F diffusion along the coincidence interface of Rh(111) with bcc Ta(110), matched at 6:5 surface cells, rotated by 19.5°, Ta strained by -0.4% and -2.4% by PBEsol (remark: the same calculation in r2SCAN missed its lab check; an idealized interface; the defect probably lies lower away from the interface) → energy of F in the interstitial position above its ground-state configuration there 0.51 eV